DFT results

Within DFT (PBE), the (110) surface plane of Ta-Ni compound TaNi2 [I4/mmm] (4.5 Å thin film) is found to have a specific surface energy of 2.0 J/m^2.